Simulation summary

We ran transition-state theory on r²SCAN+rVV10 (no better than guessing on published processes) on the initial uptake of tricarbonyl(trimethylenemethane)ruthenium after the inhibitor trimethoxy(propyl)silane (100 Pa; a full layer wherever it stays) on a-MoO3 (4.1 OH/nm², model of Mo native oxide) vs. a-SiO2 (4.1 OH/nm²) (10 Pa precursor partial pressure) (remark: this method missed its lab check on sticking probabilities; first steps on ideal surfaces, not a film's selectivity; one patch of a glass that a learned potential made; the limits are for a further step that takes 1 s or no time; the reference surface relaxed to a lower form; the slab has a lower form; this approach missed its lab check on selectivity; uptake on oxidised Mo is rough) and found that its lower-bound log₁₀ uptake-rate ratio, oxidised Mo/SiO2, at 250 °C is 1.4, its lower-bound log₁₀ uptake-rate ratio, oxidised Mo/SiO2, at 350 °C is -0.6, its upper limit of log10 of the uptake rate on oxidised Mo over that on SiO2 at 250 °C is 2.9 and its upper limit of log10 of the uptake rate on oxidised Mo over that on SiO2 at 350 °C is 5.3.